First-principles data

Y2CBr2 in R-3m by PBE0 -> calculated lowest direct band-gap energy E_dir 2.333 eV